Simulation summary

Within PW91, NbTaTi₂Si₂Ge₂ (Pmm2) (remark: doubtful: it includes the strain energy of another functional's geometry) is found to have an energy of mixing from TiNbSiGe and TiTaSiGe in the Pmmn structure of -0.335 meV/atom. Al₂Ga₂SiO₈ (C2/m) was studied in PBEsol, where its shortest distance between two atoms equals 1.729 Å. The (112̄0) face of TaHfC₂ (R3̄m) (6.3 Å film) was studied in LDA, where its surface energy equals 3.96 J/m2. Within HSE06@PBE, a sheet of SnPtS4 (P2/m) (1 layer) is found to have an ionization energy of 6.70 eV.